| compound | system | functional | remark | result |
|---|---|---|---|---|
| acid dissociation [Sr(C$_{6}$H$_{5}$O$_{7}$)(H$_{2}$O)$_{5}$]⁻ ⇌ [Sr(C$_{6}$H$_{5}$O$_{7}$)(OH)(H$_{2}$O)$_{4}$]²⁻ + H⁺ in aqueous solution | ligand, in any protonation state: citrate | ωB97M-V/SMD//B3LYP-D4 with 12 explicit outer waters | this method missed its lab check; the method's mean absolute error on like measurements is 1.6 log units | pKa (25 °C) 15.8; standard Gibbs energy of reaction (Δ$_{r}$G°) at 25 °C 90.2 kJ mol⁻¹ |
| the aqueous equilibrium [TeO(C2H4NO2)(OH)4]⁻ ⇌ [TeO2(C2H4NO2)(OH)3]²⁻ + H⁺ | ligand, in any protonation state: glycinate | ωB97M-V/C-PCM//B3LYP-D4 with no outer waters and a literature proton hydration energy | the same calculation in ωB97M-V/SMD missed its lab check | pKa (25 °C) 14.9 |
| deprotonation of [Cr(C$_{2}$H$_{3}$O$_{2}$)(H$_{2}$O)$_{5}$]²⁺ in water to give [Cr(C$_{2}$H$_{3}$O$_{2}$)(OH)(H$_{2}$O)$_{4}$]⁺ and H⁺ | ligand, in any protonation state: acetate | r2SCAN-D4/SMD//B3LYP-D4 with no outer waters and a literature proton hydration energy | the same calculation in ωB97M-V/SMD missed its lab check; the method's mean absolute error on like measurements is 4.0 log units | pKa (25 °C) -1.3 |
| aqueous deprotonation with ligand loss [Pb(C$_{2}$H$_{4}$NO$_{2}$)(H$_{2}$O)$_{3}$]⁺ → [Pb(C$_{2}$H$_{4}$NO$_{2}$)(OH)(H$_{2}$O)] + H$_{2}$O + H⁺ | ligand, in any protonation state: glycinate | ωB97M-V/SMD//B3LYP-D4 with 12 explicit outer waters plus a DLPNO-CCSD(T) correction found without them | the same calculation in ωB97M-V/SMD missed its lab check; the method's mean absolute error on like measurements is 1.9 log units | pKa (25 °C) 6.8 |
| solution-phase equilibrium [Pb(C$_{6}$H$_{5}$O$_{7}$)(H$_{2}$O)$_{2}$]⁻ ⇌ [Pb(C$_{6}$H$_{4}$O$_{7}$)(H$_{2}$O)]²⁻ + H$_{2}$O + H⁺ in water | ligand, in any protonation state: citrate | r2SCAN-D4/SMD//B3LYP-D4 with no outer waters and a literature proton hydration energy | the same calculation in ωB97M-V/SMD missed its lab check; the method's mean absolute error on like measurements is 4.0 log units | pKa (25 °C) 11.0 |
| deprotonation of [Co(H$_{3}$SiO$_{4}$)(H$_{2}$O)$_{5}$]²⁺ in water to give [Co(H$_{3}$SiO$_{4}$)(OH)(H$_{2}$O)$_{4}$]⁺ and H⁺ | ligand, in any protonation state: silicate | PBE0-D3(BJ)/SMD//B3LYP-D4 with 12 explicit outer waters | the same calculation in ωB97M-V/SMD missed its lab check; the method's mean absolute error on like measurements is 2.2 log units | pKa (25 °C) 3.7 |
| the aqueous equilibrium [Pb(HSO4)(H2O)5]⁺ ⇌ [Pb(SO4)(H2O)3] + 2 H2O + H⁺ | ligand, in any protonation state: sulfate | PBE0-D3(BJ)/SMD//B3LYP-D4 with no outer waters and a literature proton hydration energy | the same calculation in ωB97M-V/SMD missed its lab check; the method's mean absolute error on like measurements is 4.1 log units | pKa (25 °C) -2.4 |
| reaction [Mg(C$_{4}$H$_{5}$O$_{6}$)(H$_{2}$O)$_{5}$]⁺(aq) ⇌ [Mg(C$_{4}$H$_{4}$O$_{6}$)(H$_{2}$O)$_{5}$](aq) + H⁺(aq) | ligand, in any protonation state: L-tartrate | LC-ωPBE-D3(BJ)/SMD//B3LYP-D4 with no outer waters and a literature proton hydration energy | the same calculation in ωB97M-V/SMD missed its lab check; the method's mean absolute error on like measurements is 4.1 log units | pKa (25 °C) 2.7 |
| deprotonation of [Sc(H$_{2}$PO$_{4}$)(H$_{2}$O)$_{5}$]²⁺ in water to give [Sc(HPO$_{4}$)(H$_{2}$O)$_{5}$]⁺ and H⁺ | ligand, in any protonation state: phosphate | ωB97M-V/C-PCM//B3LYP-D4 with no outer waters and a literature proton hydration energy | the same calculation in ωB97M-V/SMD missed its lab check | pKa (25 °C) -2.8 |
| deprotonation of [Bi(C$_{2}$HO$_{4}$)(H$_{2}$O)$_{6}$]²⁺ in water to give [Bi(C$_{2}$O$_{4}$)(H$_{2}$O)$_{6}$]⁺ and H⁺ | ligand, in any protonation state: oxalate | ωB97M-V/SMD//B3LYP-D4 with 12 explicit outer waters | this method missed its lab check; the method's mean absolute error on like measurements is 1.6 log units | pKa (25 °C) -3.0; standard Gibbs energy of reaction (Δ$_{r}$G°) at 25 °C -17.0 kJ mol⁻¹ |
| the aqueous equilibrium [GaF3(H2O)3] ⇌ [GaF3(OH)(H2O)]⁻ + H2O + H⁺ | - | ωB97M-V/C-PCM//B3LYP-D4 with no outer waters and a literature proton hydration energy | the same calculation in ωB97M-V/SMD missed its lab check | pKa (25 °C) 1.2 |
| the aqueous equilibrium [Sr(NH2OH)(H2O)7]²⁺ ⇌ [Sr(NH2OH)(OH)(H2O)6]⁺ + H⁺ | ligand, in any protonation state: hydroxylamine | ωB97M-V/SMD//B3LYP-D4 with 12 explicit outer waters | this method missed its lab check; the method's mean absolute error on like measurements is 1.6 log units | pKa (25 °C) 14.0; standard Gibbs energy of reaction (Δ$_{r}$G°) at 25 °C 79.9 kJ mol⁻¹ |